Simulation summary

Crystal, Case, Functional, Remark, Result
"aqueous conversion of [Hf(C5H7NO4)(OH)2(H2O)2] (distorted pentagonal bipyramidal, singlet, ligand bound by 1 amine N and 2 carboxyl O) to [Hf(C5H8NO4)(OH)3(H2O)] (octahedral, singlet, ligand bound by 2 carboxyl O, protonated at amine N)", "balanced by liquid water; ligand, in any protonation state: L-glutamate", ωB97M-V/SMD//B3LYP-D4 with no outer waters, not checked against measurements, standard Gibbs energy change at 25 °C 5.6 kJ/mol
rutile (TiO2), "Mo atom occupying a Ti lattice site (Mo_Ti), charge 0, spin 1, about C2h symmetry, nucleus: Ti with 6 O at 1.89 to 2.00 Å, 2.97 Å from the atom with the most spin, mean of 2 alike", HSE06 hybrid DFT, hardly checked against measurements for such a metal, principal ⁴⁷Ti hyperfine value (smallest in size) -2.89 MHz; principal ⁴⁷Ti hyperfine value (middle in size) -2.95 MHz; principal ⁴⁷Ti hyperfine value (largest in size) -2.99 MHz; core-polarization part of the isotropic ⁴⁷Ti hyperfine coupling 0.68 MHz